* a free-standing (100) film of 6 cation layers cut from polar orthorhombic (Pca21) HfO2, polar axis c, at +1.5% biaxial strain, bare: HSE06 on r2SCAN+rVV10 geometries (remark: not checked against measurements; it may have no barrier to the lower form; only metastable; the k-mesh can miss a band edge) ionization energy averaged over both surfaces 8.22 eV, EA (average of both surfaces) 2.88 eV, theoretical electronic band gap (counting any surface states) 5.35 eV
* freestanding (001)-oriented Hf$_{0.5}$Zr$_{0.5}$O$_2$ thin film 6 cation layers thick, cut from the ferroelectric orthorhombic Pca2_1 phase, polar axis c, Hf and Zr in alternate planes, with 2 × (O replaced by NH) on each face per 26 Å² cell, faces named by its polarization as cut: HSE06 on r2SCAN+rVV10 geometries (remark: not checked against measurements; the film left that phase as it relaxed, and what it became depends on the search; sensitive to the arrangement of H; the k-mesh can miss a band edge) ionisation energy of the positively polarised face 5.99 eV, ionisation energy I of the surface with negative bound charge 5.99 eV, electron affinity (positive polarization face) 1.51 eV, E$_{vac}$ − E$_{CBM}$ at the negative polar face 1.52 eV, theoretical electronic band gap (counting any surface states) 4.47 eV
* freestanding (001)-oriented ZrO$_2$ thin film 6 cation layers thick, cut from the ferroelectric orthorhombic Pca2_1 phase, polarization axis c, -1.5% applied biaxial strain, 1 OH⁻ bound to the positively poled surface and as many H⁺ to the negatively poled one per 26 Å² cell: one-shot HSE06 on r2SCAN+rVV10 orbitals and geometries (remark: this method missed its lab check; sensitive to the arrangement of H; the k-mesh can miss a band edge) ionization energy from the bulk VBM at the positive polar surface 7.46 eV, ionisation energy I from bulk E$_v$ at the surface with negative bound charge 7.92 eV